Calculated properties

The etch step (*NH)2(*O)SiF + HF(g) + H2O(g) → (*NH)2SiF2 + *OH + H2O(g) (HF breaking the Si-O back bond, with H2O as the proton's relay; NH in place of two of the site's O neighbours) on α-cristobalite SiO2(101) with 4.9 single silanols per nm² (1.63 nm² cell) was studied in transition-state theory on HSE06-D3(BJ)//r2SCAN+rVV10 with a CCSD(T) cluster correction (remark: r2SCAN+rVV10 missed its lab check on barriers; a lower path may exist), where its log₁₀ of the surface reaction rate constant k (s⁻¹) from the adsorbed state at 25 °C equals -22.3, its log₁₀ of the surface reaction rate constant k (s⁻¹) from the adsorbed state at 250 °C equals -8.0 and its log₁₀ of the surface reaction rate constant k (s⁻¹) from the adsorbed state at 600 °C equals -0.5.